Calculated properties

HSE06 predicts that V3NaO7 (P1, no. 1) has a theoretical smallest direct gap of 2.68 eV, a D_calc of 3.43 g/cm3 and a formation energy with respect to competing phases of 10 meV atom⁻¹.
r2SCAN predicts that GaTcFe2 (I4/mmm, no. 139) has a μ_0M (r2SCAN) of 0.00 T.